Calculated properties

* shorted FeCAP made of (001)-oriented Pca21 Hf0.5Zr0.5O2 and (111)-oriented, titanium-terminated TiN electrodes, 8 cation planes thick, ordered alloy, rock-salt TiN strained to fit the film, abrupt single-domain model, polarization counted from cubic fluorite, with Ti in place of all the outermost cations at its top interface: PBEsol on r²SCAN+rVV10 geometries (remark: not checked against measurements; sensitive to spin; electrons in the film probably pin an interface's barrier; such voltages were far off in lab checks, mostly with the wrong sign) built-in voltage (top electron barrier minus bottom, at zero displacement field) 0.35 V